First-principles data

compound	symmetry	case	method	cell length a [angstrom]	lattice constant b [angstrom]	unit-cell parameter c [angstrom]	crystal density [g/cm³]	mean nearest-neighbour distance [angstrom]	distance from palladium to the closest atom in its first coordination shell [angstrom]
platinum palladium silicide PtPdSi2	Pmn21	6 GPa	r2SCAN meta-GGA	3.499	5.541	5.978	10.25	2.416	2.407